r2SCAN+U gives FeCrO₃ in R3̄, no. 148 a FM stabilisation energy with both spin configurations on a common structure of -155.5 meV per magnetic atom, a Δ(E_AFM − EFM) per +1% volumetric strain of 5.76 meV per magnetic atom, a volume expansion with ferromagnetically aligned spins relative to antiferromagnetically aligned spins of 1.59 %, a ferromagnetic moment size normalised to that in the antiparallel configuration of 1.03, an absolute change in E_AFM − EFM at ΔV/V = +1% of 5.76 meV per magnetic atom and an abs(ΔV/V) required for degeneracy of the parallel and antiparallel spin configurations of 24.9 %. r2SCAN+U gives perovskite KNiF3 in Pm-3m a FM stabilisation energy with both spin configurations on a common structure of -72.4 meV per magnetic atom, a Δ(E_AFM − EFM) per +1% volumetric strain of 2.32 meV per magnetic atom, a volume expansion with ferromagnetically aligned spins relative to antiferromagnetically aligned spins of 0.65 %, a ferromagnetic moment size normalised to that in the antiparallel configuration of 1.02, a relative decrease in the AFM stabilization energy for a 1% volume expansion of 3.2 % and an energy difference EFM − E_AFM at the same geometry of 72 meV per magnetic atom. DFT (r2SCAN) gives GdOF in Pnma, no. 62 a FM stabilisation energy with both spin configurations on a common structure of -2.0 meV per magnetic atom, a Δ(E_AFM − EFM) per +1% volumetric strain of 0.03 meV per magnetic atom, a volume expansion with ferromagnetically aligned spins relative to antiferromagnetically aligned spins of 0.01 % and a ferromagnetic moment size normalised to that in the antiparallel configuration of 1.00. r2SCAN+U predicts that MoF3 in R32 has a FM stabilisation energy with both spin configurations on a common structure of -42.6 meV per magnetic atom, a Δ(E_AFM − EFM) per +1% volumetric strain of 1.05 meV per magnetic atom, a volume expansion with ferromagnetically aligned spins relative to antiferromagnetically aligned spins of 1.06 %, a ferromagnetic moment size normalised to that in the antiparallel configuration of 1.01, a relative decrease in the AFM stabilization energy for a 1% volume expansion of 2.5 % and an energy difference EFM − E_AFM at the same geometry of 43 meV per magnetic atom. r2SCAN+rVV10 gives LiCuNi2O6 in R3 a FM stabilisation energy with both spin configurations on a common structure of 11.5 meV per magnetic atom, a Δ(E_AFM − EFM) per +1% volumetric strain of 0.44 meV per magnetic atom, a volume expansion with ferromagnetically aligned spins relative to antiferromagnetically aligned spins of 0.04 % and a ferromagnetic moment size normalised to that in the antiparallel configuration of 1.10. r2SCAN+rVV10 predicts that FeOCl in Pmmn, no. 59 has a FM stabilisation energy with both spin configurations on a common structure of -206.8 meV per magnetic atom, a Δ(E_AFM − EFM) per +1% volumetric strain of 2.17 meV per magnetic atom, a volume expansion with ferromagnetically aligned spins relative to antiferromagnetically aligned spins of 1.96 %, a ferromagnetic moment size normalised to that in the antiparallel configuration of 1.03, a relative decrease in the AFM stabilization energy for a 1% volume expansion of 1.0 % and an energy difference EFM − E_AFM at the same geometry of 207 meV per magnetic atom. DFT (r2SCAN) predicts that cubic RbNiF3 in Pm-3m has a FM stabilisation energy with both spin configurations on a common structure of -100.4 meV per magnetic atom, a Δ(E_AFM − EFM) per +1% volumetric strain of 2.94 meV per magnetic atom, a volume expansion with ferromagnetically aligned spins relative to antiferromagnetically aligned spins of 0.80 %, a ferromagnetic moment size normalised to that in the antiparallel configuration of 1.03, a relative decrease in the AFM stabilization energy for a 1% volume expansion of 2.9 % and an energy difference EFM − E_AFM at the same geometry of 100 meV per magnetic atom. DFT (r2SCAN) gives NaLiV₂Cl₆ in R3, no. 146 a FM stabilisation energy with both spin configurations on a common structure of -15.3 meV per magnetic atom, a Δ(E_AFM − EFM) per +1% volumetric strain of 1.66 meV per magnetic atom, a volume expansion with ferromagnetically aligned spins relative to antiferromagnetically aligned spins of 0.76 %, a ferromagnetic moment size normalised to that in the antiparallel configuration of 1.01, an absolute change in E_AFM − EFM at ΔV/V = +1% of 1.66 meV per magnetic atom and an abs(ΔV/V) required for degeneracy of the parallel and antiparallel spin configurations of 7.1 %. r2SCAN+rVV10 gives perovskite CuSeO3 in Pnma a FM stabilisation energy with both spin configurations on a common structure of 7.1 meV per magnetic atom, a Δ(E_AFM − EFM) per +1% volumetric strain of -0.15 meV per magnetic atom, a volume expansion with ferromagnetically aligned spins relative to antiferromagnetically aligned spins of -0.06 % and a ferromagnetic moment size normalised to that in the antiparallel configuration of 1.02. r2SCAN+U gives NiTcF6 in R-3 a FM stabilisation energy with both spin configurations on a common structure of -27.4 meV per magnetic atom, a Δ(E_AFM − EFM) per +1% volumetric strain of 1.68 meV per magnetic atom, a volume expansion with ferromagnetically aligned spins relative to antiferromagnetically aligned spins of 1.65 %, a ferromagnetic moment size normalised to that in the antiparallel configuration of 1.02, an absolute change in E_AFM − EFM at ΔV/V = +1% of 1.68 meV per magnetic atom and an abs(ΔV/V) required for degeneracy of the parallel and antiparallel spin configurations of 15.1 %. DFT (r2SCAN) gives Zr2FeAl3 in R-3m a FM stabilisation energy with both spin configurations on a common structure of 28.3 meV per magnetic atom, a Δ(E_AFM − EFM) per +1% volumetric strain of -0.34 meV per magnetic atom, a volume expansion with ferromagnetically aligned spins relative to antiferromagnetically aligned spins of -0.04 % and a ferromagnetic moment size normalised to that in the antiparallel configuration of 1.11. r2SCAN+U gives CoCrO₃ in R3̄, no. 148 a FM stabilisation energy with both spin configurations on a common structure of -62.9 meV per magnetic atom, a Δ(E_AFM − EFM) per +1% volumetric strain of 3.40 meV per magnetic atom, a volume expansion with ferromagnetically aligned spins relative to antiferromagnetically aligned spins of 0.51 %, a ferromagnetic moment size normalised to that in the antiparallel configuration of 1.07, a relative decrease in the AFM stabilization energy for a 1% volume expansion of 5.4 % and an energy difference EFM − E_AFM at the same geometry of 63 meV per magnetic atom.